DFT results

At the LAK on r²SCAN geometries level, a Ga atom (bonded to 4 O; 3.88 Å from the defect) at an O vacancy holding one H (charge +1; as H on metal; the missing O was bonded to 1 Ga and 3 Zn; nearest metals Ga at 1.8 Å, Zn at 2.1 Å, Zn at 2.3 Å, Zn at 2.8 Å and Zn at 2.9 Å) in a-InGaZnO4 model prepared by cooling at 270 K/ps (remark: such values missed their lab check; a learned potential made the glass; the sign means little, as η is near 1) shows a quadrupole coupling C_Q of ⁷¹Ga of 10.3 MHz.